- HfSiO4 (space group I41/amd), Ti on Hf's site, charge -2, spin 1, about Cs symmetry, nucleus: O with 1 Si at 1.59 Å, 1 Hf at 2.00 Å and 1 Ti at 2.71 Å, 2.71 Å from the atom with the most spin: PBEsol on HSE06 geometries isotropic ¹⁷O hyperfine coupling a -17.4 MHz, axial ¹⁷O hyperfine coupling b (A∥ = a + 2b) -1.23 MHz, quadrupole coupling eQVzz/h of ¹⁷O -3.26 MHz, net spin on the atom (in its Voronoi cell) 0.030 electrons
- monoclinic HfO2 (space group P21/c), Sn on Hf's site next to Sr on Hf's site, charge -1, spin 1/2, about C1 symmetry, nucleus: Hf with 7 O at 1.98 to 2.33 Å, 2.19 Å from the atom with the most spin: r2SCAN on HSE06 geometries (remark: this charge is never the stable one) net spin on the atom (in its Voronoi cell) -0.013 electrons
- α-AlF3(01-12) at its sixfold-coordinated site, reaction Al* + 3 F* + 2 THF(g) → Al vacancy + AlF3(THF)2(g) at a top Al atom (originally bonded to 6 F), surface area of 1.92 nm² per cell: rev-vdW-DF2//r2SCAN+rVV10 (remark: not checked against measurements) overall reaction energy per atom removed 2.55 eV
- reaction MoH2Cp2* → MoH2(cyclo[CCHCHCHCH])(Cp)* + H* on Mo(110) precovered with 6.8 O per nm², in-plane cell area 1.75 nm²: r2SCAN+rVV10//rev-vdW-DF2 (remark: the same calculation in rev-vdW-DF2 missed its lab check on clean surfaces' barriers; an adsorbate's ring lies on the surface, and has nearly left its metal) activation barrier from the adsorbed reactant 1.31 eV